KNaHgF6 (space group P312) / SOGGA / energy of formation: -1.71 eV/atom